Computed values

We ran r²SCAN with HSE06 band edges on a Rb vacancy in CdCsH5Rb2 (I4/mcm) (remark: further charges may be stable) and found that its transition level above valence band (0/-1) is 0.86 eV and its transition level below conduction band (0/-1) is 2.93 eV.
When Se on As's site in K3Al2As3 (P21/m) (site 2e at 0.67 0.25 0.26) is calculated with hybrid DFT (HSE06), the transition level above valence band (+1/-1) is 1.69 eV and the transition level below conduction band (+1/-1) is 0.40 eV.
We ran hybrid DFT (HSE06) on a N-on-C substitution paired with a P-on-Si substitution in zincblende CSi and found that its transition level above valence band (+2/0) is 1.97 eV and its transition level below conduction band (+2/0) is 0.25 eV.
When a Br-on-Se substitution in AgAuSe3Te (P2_1/m) (4f position, fractional coordinates 0.06, 0.01, 0.29) is calculated with hybrid DFT (HSE06) (remark: further charges may be stable), the transition level above valence band (+1/0) is 0.20 eV and the transition level below conduction band (+1/0) is 0.02 eV.
When a H interstitial defect in InS3Sb (Pnma) is calculated with hybrid DFT (HSE06), the transition level above valence band (+1/-1) is 1.91 eV and the transition level below conduction band (+1/-1) is 0.24 eV.
When a W antisite on the La site in La6O12W (R-3) is calculated with hybrid DFT (HSE06), the transition level above valence band (0/-1) is 4.10 eV and the transition level below conduction band (0/-1) is 0.47 eV.
When a Sn-on-Sb substitution in antimonselite (Sb2Se3) (direct coordinates 0.36 0.25 0.96, Wyckoff symbol 4c) is calculated with DD-RSH-CAM, the transition level above valence band (+1/-1) is 0.49 eV and the transition level below conduction band (+1/-1) is 0.89 eV.
We ran hybrid DFT (HSE06) on a Cr-on-Y substitution in trigonal O2SY2 and found that its transition level above valence band (+1/0) is 1.13 eV, its transition level below conduction band (+1/0) is 3.01 eV, its transition level above valence band (0/-1) is 1.69 eV, its transition level below conduction band (0/-1) is 2.45 eV, its transition level above valence band (-1/-2) is 4.12 eV and its transition level below conduction band (-1/-2) is 0.02 eV.
When S vacancy in AuInS (P21/c) is calculated with DD-RSH-CAM (remark: further charges may be stable), the transition level above valence band (+2/0) is 0.61 eV and the transition level below conduction band (+2/0) is 0.69 eV.
We ran r²SCAN with HSE06 band edges on an As-on-Se substitution in Cu2Se3Ti (C2/m) (Wyck. 4i, x/a = 0.24, y/b = 0, z/c = 0.21) and found that its transition level above valence band (0/-1) is 0.05 eV and its transition level below conduction band (0/-1) is 0.79 eV.
We ran DD-RSH-CAM on an Ag vacancy in Ag2BrNO3 (Pnma) (direct coordinates 0.26 0.25 0.97, Wyckoff symbol 4c) (remark: further charges may be stable; By its imaginary polar vibration the perfect crystal would distort at 0 K, and these numbers are for the undistorted form) and found that its transition level above valence band (0/-1) is 1.00 eV and its transition level below conduction band (0/-1) is 3.66 eV.
We ran r²SCAN with HSE06 band edges on a F-on-O substitution in N2O3Zr3 (Cm) (2a site at (0.9, 0, 0.55)) and found that its transition level above valence band (+1/0) is 3.84 eV and its transition level below conduction band (+1/0) is 0.04 eV.
When S on O's site next to interstitial Li in β-Ga2O3 (C2/m) is calculated with DFT (r2SCAN), the transition level above valence band (+3/+1) is 0.39 eV.
When a N-on-O substitution in tetragonal perovskite BaO3Ti (direct coordinates 0.5 0 0.52, Wyckoff symbol 2c) is calculated with hybrid DFT (HSE06) (remark: By its imaginary polar vibration the perfect crystal would distort at 0 K, and these numbers are for the undistorted form), the transition level above valence band (+3/+2) is 1.33 eV and the transition level below conduction band (+3/+2) is 2.02 eV.
When a Li-on-Mg substitution in T2-Al2C2Mg (P-3m1) is calculated with hybrid DFT (HSE06), the transition level above valence band (0/-1) is 0.02 eV and the transition level below conduction band (0/-1) is 2.47 eV.
When a native Mg interstitial in alpha-GeMg2O4 is calculated with r²SCAN with HSE06 band edges (remark: further charges may be stable), the transition level above valence band (+2/+1) is 4.42 eV, the transition level below conduction band (+2/+1) is 1.05 eV, the transition level above valence band (+1/0) is 4.53 eV and the transition level below conduction band (+1/0) is 0.95 eV.